{"formula": "amorphous Si3N4 with 4.3 NH2 and 4.3 NH per nm²", "case": "reaction N-H* + APTES → N-Si(OEt)2(C3H8N)* + EtOH (APTES = (3-aminopropyl)triethoxysilane), 1.16 nm² cell, gas at 10 Pa", "xc": "transition-state theory on ωB97M-V//r²SCAN+rVV10", "remark": "r2SCAN+rVV10 missed its lab check on sticking probabilities; a higher saddle may lie on the way; crowded by its periodic images; its edge-sharing tetrahedra may be unusually reactive; one patch of a glass that a learned potential made; the slab has a lower form; with estimated vibrations", "log10 of the first-order rate constant for reaction of the adsorbed species, in s⁻¹, at 250 °C": -1.7}
{"formula": "clean (0001) surface of ruthenium", "case": "reaction Ru(chd)(CO)3 → Ru(chd)(CO)2* + CO* (Ru(chd)(CO)3 = tricarbonyl(1,3-cyclohexadiene)ruthenium) at a full inhibitor layer of acetic acid (bound by AcOH → C2H3O2* + ½ H2; 7.6 per nm²), less one molecule per cell,, 1.57 nm² slab cell, gas phase at 10 Pa", "xc": "transition-state theory on optB88-vdW//r²SCAN+rVV10", "remark": "not checked against measurements; from a constrained structure, not a true saddle; the inhibitors move aside, over an unknown barrier; with estimated vibrations", "log10 of the first-order rate constant for reaction of the adsorbed species, in s⁻¹, at 250 °C": -19.9}
{"formula": "OH-terminated amorphous HfO2 (6.7 OH nm⁻²)", "case": "reaction O-H* + Hf(NMe2)4 → O-Hf(NMe2)3* + HNMe2 (Hf(NMe2)4 = tetrakis(dimethylamido)hafnium) at a full inhibitor layer of ethanol (bound by EtOH + OH* → C2H5O* + H2O; 5.9 per nm²), 1.19 nm² slab cell, gas phase at 10 Pa", "xc": "transition-state theory on ωB97M-V//r²SCAN+rVV10", "remark": "not checked against measurements; a lower path may exist; from a constrained structure, not a true saddle; one patch of a glass that a learned potential made; with estimated vibrations", "log10 of the first-order rate constant for reaction of the adsorbed species, in s⁻¹, at 250 °C": -27.9}
{"formula": "dried non-crystalline SiO2 featuring exposed, strained Si sites and free OH groups at an areal density of 1.4 nm⁻²", "case": "reaction Si3H8 → SiH2(SiH3)* + SiH3* (opening one of the surface's Si-O bonds), 1.45 nm² slab cell, gas phase at 10 Pa", "xc": "transition-state theory on HSE06-D3(BJ)//r²SCAN+rVV10", "remark": "r2SCAN+rVV10 missed its lab check on sticking probabilities; one patch of a glass that a learned potential made; the slab has a lower form; with estimated vibrations", "log10 of the first-order rate constant for reaction of the adsorbed species, in s⁻¹, at 250 °C": 0.2}
{"formula": "clean (110) surface of tungsten", "case": "reaction Mo(PhEt)2 → C16H19Mo* + H* (by C-H scission; Mo(PhEt)2 = bis(ethylbenzene)molybdenum) at a full inhibitor layer of acetic acid (bound by AcOH → C2H3O2* + ½ H2; 7.4 per nm²), 1.48 nm² slab cell, gas phase at 10 Pa", "xc": "transition-state theory on rev-vdW-DF2//r²SCAN+rVV10", "remark": "not checked against measurements; a structure isn't fully relaxed; from a constrained structure, not a true saddle; the inhibitors move aside, over an unknown barrier; with estimated vibrations", "log10 of the first-order rate constant for reaction of the adsorbed species, in s⁻¹, at 250 °C": -36.0}
{"formula": "OH-terminated amorphous Al2O3 (7.2 OH nm⁻²)", "case": "reaction HfI4 → HfI3* + I*, 1.11 nm² slab cell, gas phase at 10 Pa", "xc": "transition-state theory on rev-vdW-DF2//r²SCAN+rVV10", "remark": "this method missed its lab check on sticking probabilities; includes a surface proton's move; one patch of a glass that a learned potential made; other bonds change too; the slab has a lower form", "log10 of the first-order rate constant for reaction of the adsorbed species, in s⁻¹, at 250 °C": 10.6}